First-principles data

a 3-layer WS2 slab with the stacking sequence AbA BcB CbC (stacking notation starts at the bottom, capitals mark anions) was studied in r2SCAN+rVV10, where its a (constrained to the monolayer lattice constant aML) equals 3.173 Å.

Within optB86b-vdW, bilayer BN (0° twist, sliding from Ab Bc to Ab Ca) (P = 1 GPa along the layer normal, ABC notation starting at the bottom, uppercase for anion sites) (remark: not checked against measurements) is found to have an a (constrained to the monolayer lattice constant aML) of 2.510 Å, a change in the electrostatic potential jump, upper minus lower vacuum of -341.5 mV, a 2D switchable OOP polarization (half the absolute change in dipole moment per area) of 1.512 pC/m, a 2D elastic stiffness constant C11 of the monolayer of 289.3 N/m and a 2D elastic stiffness constant C12 of the monolayer of 63.8 N/m.